First-principles data

We ran BEEF-vdW on BaY2O4 (space group Fd-3m) and found that its Poisson's ratio (Voigt–Reuss–Hill average) is 0.351, its aggregate compressional wave velocity VP is 5.397 km/s, its speed of sound (shear waves, polycrystal) is 2.585 km/s and its θD from the mean sound velocity is 329.8 K.

We ran DFT-PBEsol on AuNbTi (space group P4/nmm, #129) (+1.6% uniaxial strain along [100]) and found that its N(E) within ~0.2 eV of EF is 0.908 states/eV per atom, its elastic strain energy is 1.569 meV atom⁻¹ and its σ (uniaxial, tension positive) is 2.039 GPa.

We ran PBEsol+DMFT on HfRh2Cu (space group P4/mmm) and found that its largest local d moment surviving at long times in the paramagnet is 0.100 μB, its largest instantaneous d-shell magnetic moment is 1.183 μB and its quasiparticle mass renormalisation is 1.118.

We ran HSE06+D3(BJ) on NbSn3S2Se6 (space group P3m1) (on the lattice of NbMo3S2Se6) and found that its N(E) within ~0.4 eV of EF is 0.387 states/eV per atom.

We ran r²SCAN+D3(BJ)-ATM on BiIn₂Pt₄SbTi₄ (space group I4̄, #82) (+4.5% uniaxial strain along [110]) and found that its elastic strain energy is 18.94 meV atom⁻¹ and its σ (uniaxial, tension positive) is 6.856 GPa.

When Al₃AsInP₃ (space group P3m1, #156) is calculated with HISS, the calculated smallest valence-to-conduction band gap at the same k-point is 2.799 eV.

When Nb2IrPd (space group P4/mmm) is calculated with WC, the N(E) within ~0.2 eV of EF is 0.781 states/eV per atom and the mean Fermi velocity ⟨vF⟩ is 4.990 10⁵ m/s.

We ran DFT (LDA) on BaGeZn (space group P6₃/mmc, #194) (remark: without LO-TO splitting) and found that its highest-frequency Γ mode without LO–TO splitting is 211 cm⁻¹.